Simulation summary

| formula | space group | system | functional | remark | result |
|---|---|---|---|---|---|
| monoclinic HfO2 | P21/c | C on O's site, on the O site with 3 Hf neighbours at a mean 2.08 Å, net spin 1 μB at charge +3 and 0 μB at charge +2 | DD-r2SCAN | it has rearranged away from the named sites; one charge is never the lowest (negative U); the spin is unsure; the host also self-traps holes; such barriers missed their lab check, and real ones can be far lower | hole capture barrier E_b (classical, CCD, initial charge state q = +2) 1.04 eV; hole capture barrier from Marcus theory (initial charge state +2) 1.11 eV |
| corundum (Al2O3) | - | Cr on the Al site, net magnetization 3 μB (q = 0), 4 μB (q = -1) | r2SCAN meta-GGA | from an extrapolated curve; such barriers missed their lab check, and real ones can be far lower | classical barrier to electron trapping by the defect in charge state 0, from configuration-coordinate curves 0.00 eV |
| α-quartz SiO2 | P3221 | interstitial Li, net spin 0 μB at charge +1 and 1 μB at charge 0 | DD-r2SCAN | one charge is never the lowest (negative U); from an extrapolated curve; such barriers missed their lab check, and real ones can be far lower | classical barrier to electron trapping by the defect in charge state +1, from configuration-coordinate curves 0.29 eV; electron capture barrier from Marcus theory (initial charge state +1) 0.28 eV |
| diamond cubic Si | Fd-3m | Zn on Si's site, net spin 2 μB at charge 0 and 1 μB at charge -1 | r2SCAN meta-GGA | the spin is unsure; the carrier changes its orbital on the way; from an extrapolated curve; such barriers missed their lab check, and real ones can be far lower | classical barrier to electron trapping by the defect in charge state 0, from configuration-coordinate curves 1.49 eV; hole capture barrier E_b (classical, CCD, initial charge state q = -1) 0.24 eV |